crystal, system, functional, remark, isotropic ⁷⁵As hyperfine coupling a [MHz], axial ⁷⁵As hyperfine coupling b (A∥ = a + 2b) [MHz]
zinc-blende gallium monoarsenide, "Wᵢ, charge +1, spin 1/2, about C3v symmetry, nucleus: As with 4 Ga at 2.37 to 2.46 Å, 5.11 Å from the atom with the most spin", r2SCAN on HSE06 geometries, the isotropic part lacks core polarization; in a test radical the isotropic part was over 25% off the all-electron value, 66.3, 13.5